DFT-LDA predicts that Sn3Ge2S10 (P-3m1) (-2.4% biaxial strain in the (0001) plane) has a calculated VBM–CBM gap of 0.50 eV.
DD-RSH-CAM gives KLiSnS2 (C2/m) a calculated VBM–CBM gap of 3.05 eV.